r2SCAN meta-GGA run on α-aluminum oxide, Ta_i, total magnetization (μB): 0 for q = +3, 1 for q = +2, metastable minimum for q = +2 (remark: one charge is never the lowest (negative U); it has rearranged away from the named sites) finished: mass-weighted atomic displacement between the relaxed +3 and +2 charge states = 1.55 amu^½ Å, maximum atomic displacement between charge states +3 and +2 = 0.12 angstrom
ωB97M-V//ωB97X-D3(BJ) run on gas-phase abstraction reaction of ZrF4 with GeH3 to give ZrF3 and GeH3F (remark: this method missed its lab check on transition metals' reaction enthalpies) finished: enthalpy change of the reaction at 298 K = 120.1 kJ/mol, molar Gibbs energy change on reaction at 100 °C and a pressure of 1 bar = 115.4 kJ/mol, molar Gibbs energy change on reaction at 200 °C and a pressure of 1 bar = 114.7 kJ/mol, molar Gibbs energy change on reaction at 300 °C and a pressure of 1 bar = 114.2 kJ/mol, molar Gibbs energy change on reaction at 400 °C and a pressure of 1 bar = 113.8 kJ/mol
HSE06 on r2SCAN geometries run on Zn2SnO4 (P4122) with Sb at 1.5×10²¹ cm⁻³ on 6.25% of Zn sites, charge-neutral periodic doping, site bonded to 4 oxygen atoms, cell fixed to the undoped r2SCAN lattice, dopant site symmetry 2, no spin-orbit interaction (remark: this method missed its lab check) finished: optical effective mass along the c axis (undoped host, rigid bands, same electron concentration) = 0.449 m_e, conductivity effective mass perpendicular to c (pristine host, rigid-band model, same electron density) = 0.457 m_e
RPBE//r2SCAN+rVV10 run on β-PbF2 (111) surface, reaction Pb* + 2 F* + 2 Hacac(g) → Pb vacancy + Pb(acac)2(g) + 2 HF(g) at a top Pb atom (originally bonded to 7 F), 1.35 nm^2 surface supercell (remark: r2SCAN+rVV10 missed its lab check on which materials etch; may include a rearrangement of the surface; the vacancy's form may be peculiar to r2SCAN+rVV10) finished: overall reaction energy, normalized per atom removed = 3.23 eV
r2SCAN on r2SCAN+rVV10 geometries run on clean Si-Co-Si trilayer-terminated CoSi2(111), surface Co atom (bonded to 7 Si, and to Cl and Mo of the adsorbate; 0.4 Å below the adsorbate-free surface's top heavy atom) beside reacted MoOCl4 (split into Cl2MoO (on Co and Si), Cl (on Si) and Cl (on Co and Si)), surface concentration Γ = 0.91 nm⁻² (remark: other products may be lower) finished: Bader effective charge of cobalt in the ground state = -0.66 e, Bader charge on Co in the core-hole state, including the charge of the hole = -0.44 e
HSE06 ΔSCF on r2SCAN geometries run on amorphous In-Ga-Zn oxide (In:Ga:Zn = 2:3:1), O atom (neighbours Ga at 1.85 Å (which has 4 O), Ga at 1.86 Å (4 O), Zn at 2.01 Å (4 O)), defect-free, quenched sample 5 (remark: not checked against measurements; a learned potential made the glass) finished: XPS chemical shift ΔE_b of the O 1s level relative to its mean in the defect-free film = 0.08 eV
HSE06 ΔSCF on r2SCAN+rVV10 geometries run on OH-terminated α-cristobalite SiO2(101) bearing 4.9 single Si–OH groups per square nanometer, C atom (in C4H14N3Zr; bonded to 3 H and N; one of 4 alike) of the adsorbed product of the step O-Zr(NMe2)3* + NH3 → O-Zr(NH2)(NMe2)2* + HNMe2 (earlier: Zr(NMe2)4 binds at O-H and loses NMe2 as HNMe2), surface concentration Γ = 0.61 nm⁻² (remark: not checked against measurements; the product may have lower forms) finished: C 1s chemical shift relative to C bonded to 3 H and N in gaseous tetrakis(dimethylamido)zirconium, averaged over 8 such atoms = -0.13 eV
HSE06 hybrid DFT run on amorphous indium gallium oxide (1:5 In:Ga) with one O replaced by N (remark: a learned potential made the glass; not checked against measurements, and a related check on crystals missed) finished: O vacancy filling energy standard deviation across sites (½N2 as the source, initial charge 0, final charge -1, Fermi energy at the CBM) = 0.58 eV